First-principles data

* Ga<sub>3</sub>LaO<sub>6</sub> [P6<sub>3</sub>/mmc]: DFT-r2SCAN volume 15.2 A^3/atom
* Ta<sub>4</sub>Fe<sub>6</sub>O<sub>19</sub> [P-31m]: DFT-HSE06 formation energy per atom -2.19 eV/atom
* Mo<sub>3</sub>NiLi<sub>2</sub>N<sub>6</sub> [P6<sub>3</sub>/mcm]: DFT-r2SCAN shear modulus G 118 GPa, Young's modulus 295 GPa
* Mn2HfWO6 [P1]: r2SCAN+U theoretical minimum direct energy gap 1.85 eV
* PdCoCrSrP<sub>3</sub> [Cmc2<sub>1</sub>]: DFT-r2SCAN theoretical density 5.45 g/cm^3, formation energy ΔE<sub>cp</sub> relative to the most competing phases 171 meV atom⁻¹, cohesive energy per atom 4.09 eV/atom, D(E<sub>F</sub>) 0.47 per eV per atom
* (100) CoW<sub>2</sub>B<sub>2</sub> surface [P4/mbm], no spin: DFT-r2SCAN WF 4.71 eV
* RuRh<sub>2</sub>O<sub>6</sub> [P4<sub>2</sub>/mnm], double counting: following, bands: pbesol, kelvin: 600: PBEsol+DMFT at 600 K, paramagnetic DMFT gap in the paramagnetic phase 0.0 eV, largest long-lived local moment along one axis in paramagnetic DMFT 1.88 μB, largest unscreened (instantaneous) local moment along one axis within DMFT 2.38 μB
* Sn<sub>2</sub>SiO<sub>6</sub> [P4<sub>2</sub>22]: r2SCAN+rVV10 net spin moment 0.00 Bohr magnetons per atom
* Ni<sub>3</sub>MgO<sub>6</sub> [Cmmm]: derived from VASP (r2SCAN) and from the RPA on formation and cohesion (on r2SCAN's orbitals) abs(ΔE<sub>f</sub>(RPA) − ΔE<sub>f</sub>(DFT)) 0.12 eV/atom
* Zr<sub>2</sub>ThBaON<sub>4</sub> [P4/mmm]: DFT-HSE06 theoretical band gap 1.19 eV
* Sn<sub>2</sub>CaP<sub>2</sub> [P-3m1]: DFT-r2SCAN net spin moment 0.00 Bohr magnetons per atom
* RhCa<sub>2</sub>LiH<sub>5</sub> [P4/mmm]: DFT-r2SCAN formation energy per atom -0.61 eV/atom
* V2NbCaN5 [Cmcm]: DFT-r2SCAN formation energy per atom -1.17 eV/atom
* CaPt3P2F2 [C2/m]: DFT-r2SCAN net spin moment 0.00 Bohr magnetons per atom
* Y<sub>2</sub>Ge [P-62m]: DFT-r2SCAN maximum magnetic moment on an individual atom 0.49 μB, magnetization 0.30 T, Fermi-level spin polarization magnitude 80 %, energy gain of the FM state over the most stable alternative spin configuration 36 meV per magnetic atom
* Al<sub>2</sub>N [P3m1]: DFT-r2SCAN formation energy per atom -1.04 eV/atom
* Ag3GaSnO5 [I4mm]: r2SCAN+rVV10 net spin moment 0.00 Bohr magnetons per atom
* TiFe<sub>2</sub>K<sub>2</sub>O<sub>6</sub> [C222<sub>1</sub>]: DFT-HSE06 volume 18.0 A^3/atom
* In4As2S3 [Cmc21]: r2SCAN+rVV10 theoretical band gap 0.22 eV
* NbRuGaO<sub>6</sub> [P-1]: DFT-r2SCAN net spin moment 0.01 Bohr magnetons per atom
* Cu2Ge2MoTe5 [P-1]: r2SCAN+rVV10 theoretical density 6.50 g/cm^3, formation energy ΔE<sub>cp</sub> relative to the most competing phases 53 meV atom⁻¹, cohesive energy per atom 3.60 eV/atom, D(E<sub>F</sub>) 0.24 per eV per atom
* FeZn<sub>3</sub>O<sub>4</sub> [P1]: r2SCAN+U theoretical band gap 0.00 eV
* Hf<sub>3</sub>CrN<sub>5</sub> [Cm]: DFT-r2SCAN theoretical density 10.00 g/cm^3, formation energy ΔE<sub>cp</sub> relative to the most competing phases 45 meV atom⁻¹
* half-Heusler MgLiP: DFT-r2SCAN net spin moment 0.00 Bohr magnetons per atom
* Ni<sub>8</sub>MnV<sub>3</sub> [Fmmm]: DFT-r2SCAN shear modulus G 92 GPa, Young's modulus 240 GPa
* W3Pb [Cmcm]: DFT-r2SCAN formation energy per atom 0.06 eV/atom
* AuCo<sub>3</sub>O<sub>6</sub> [P-1]: r2SCAN+U volume 10.6 A^3/atom
* Re<sub>2</sub>RuO<sub>6</sub> [Pbcn]: DFT-r2SCAN maximum magnetic moment on an individual atom 0.20 μB, magnetization 0.00 T, Fermi-level spin polarization magnitude 0.00 %, energy gain of the FM state over the most stable alternative spin configuration -5 meV per magnetic atom
* Sr5PtC2S2 [C2/m]: DFT-r2SCAN theoretical density 4.25 g/cm^3, formation energy ΔE<sub>cp</sub> relative to the most competing phases 39 meV atom⁻¹, cohesive energy per atom 4.79 eV/atom, D(E<sub>F</sub>) 0.14 per eV per atom
* (100) SC16 GaAs surface: DFT-r2SCAN ionization potential (IP) 4.97 eV; vs lab value: GaAs (F-43m): ionisation energy = 5.4 eV (single crystal, (100) face, 298 K, photoemission yield spectroscopy)
* GeO [Pca2<sub>1</sub>]: r2SCAN+rVV10 theoretical band gap 2.18 eV
* BaSe [Cmcm]: DFT-HSE06 theoretical band gap 2.23 eV; vs lab value: BaSe (Fm-3m): band gap = 3.7 eV